When Br6Li2NaSb in #148 (using the NaLi2AsBr6 cell parameters) is calculated with r2SCAN+D3(BJ)-ATM, the static k value is 10.4.

We ran SG4 on CuGa3P2Te2 in #115 and found that its lowest q = 0 optical phonon frequency ν_opt (minus sign if imaginary) is 46.72 1/cm.

We ran PBEsol on beryllium cadmium zinc sulfide (BeCdZnS3) in #8 (remark: without LO-TO splitting) and found that its highest phonon wavenumber at q = 0 (without LO–TO splitting) is 541 1/cm.

We ran PBEsol on hafnium niobium carbide (HfNbC) in #69 and found that its density of states within about 0.2 eV of the Fermi energy is 0.483 states/eV per atom, its Voigt–Reuss–Hill shear modulus is 126.6 GPa, its VRH-averaged elastic modulus E is 319.6 GPa, its Drude plasma energy ħω_p averaged over directions is 4.738 eV, its direction-averaged resistivity scaling figure of merit (ρ0λ) is 11.54 10⁻¹⁶ Ω m² and its Poisson's ratio (Hill) is 0.263.